{"compound": "loss of one Fe atom from Fe(PF3) to give PF3 in the gas phase", "method": "PBE0-D3(BJ)//ωB97X-D3(BJ)", "remark": "not checked against measurements; a ground state's spin is unsure", "BDE at 0 K [eV]": 0.28}
{"compound": "gas-phase InCl(AsH3) fragmentation yielding InCl and AsH3", "method": "ωB97M-V//ωB97X-D3(BJ)", "remark": "not checked against measurements", "BDE at 0 K [eV]": 0.14}
{"compound": "the gas-phase dissociation GeHF → GeH + F", "method": "r2SCAN-D4//ωB97X-D3(BJ)", "remark": "not checked against measurements", "BDE at 0 K [eV]": 5.28}
{"compound": "gas-phase bond fission of CF2ClI yielding CFClI + F", "method": "CCSD(T)//ωB97X-D3(BJ)", "remark": "not checked against measurements", "BDE at 0 K [eV]": 4.79}
{"compound": "gas-phase bond fission of IrCl2Br yielding IrClBr + Cl", "method": "CCSD(T)//ωB97X-D3(BJ)", "remark": "not checked against measurements", "BDE at 0 K [eV]": 2.48}
{"compound": "gas-phase dissociation PCl2(NEtMe) → PCl(NEtMe) + Cl", "method": "ωB97M-V//ωB97X-D3(BJ)", "remark": "not checked against measurements", "BDE at 0 K [eV]": 3.57}
{"compound": "gas-phase bond fission of PCl5 yielding PCl4 + Cl", "method": "r2SCAN-D4//ωB97X-D3(BJ)", "remark": "not checked against measurements", "BDE at 0 K [eV]": 2.21}
{"compound": "gas-phase bond fission of MoCl2(CO)3 yielding MoCl(CO)3 + Cl", "method": "r2SCAN-D4//ωB97X-D3(BJ)", "remark": "not checked against measurements; a ground state's spin is unsure", "BDE at 0 K [eV]": 3.11}
{"compound": "gas-phase TiF(NH3) fragmentation yielding TiF and NH3", "method": "PBE0-D3(BJ)//ωB97X-D3(BJ)", "remark": "not checked against measurements; a ground state's spin is unsure", "BDE at 0 K [eV]": 0.98}
{"compound": "the gas-phase dissociation BH3(NMe3) → BH2(NMe3) + H", "method": "B2GP-PLYP-D3(BJ)//ωB97X-D3(BJ)", "remark": "not checked against measurements", "BDE at 0 K [eV]": 4.26}
{"compound": "gas-phase dissociation HCOOMe → O2CH + CH3", "system": "parent molecule: methyl formate", "method": "ωB97M-V//ωB97X-D3(BJ)", "remark": "not checked against measurements", "BDE at 0 K [eV]": 3.87}
{"compound": "the gas-phase dissociation BMe(NEtMe) → BMe + NEtMe", "method": "ωB97M-V//ωB97X-D3(BJ)", "remark": "not checked against measurements", "BDE at 0 K [eV]": 3.98}
{"compound": "gas-phase bond fission of CHF3 yielding CHF2 + F", "method": "B2GP-PLYP-D3(BJ)//ωB97X-D3(BJ)", "remark": "not checked against measurements", "BDE at 0 K [eV]": 5.31}
{"compound": "the gas-phase dissociation NbO2(OH) → NbO(OH) + O", "method": "r2SCAN-D4//ωB97X-D3(BJ)", "remark": "not checked against measurements", "BDE at 0 K [eV]": 6.85}
{"compound": "the gas-phase dissociation TeCl(SMe) → Te(SMe) + Cl", "method": "CCSD(T)//ωB97X-D3(BJ)", "remark": "not checked against measurements", "BDE at 0 K [eV]": 2.58}
{"compound": "gas-phase dissociation SnMe3Ph → SnMe2Ph + CH3", "method": "B2GP-PLYP-D3(BJ)//ωB97X-D3(BJ)", "remark": "not checked against measurements", "BDE at 0 K [eV]": 2.90}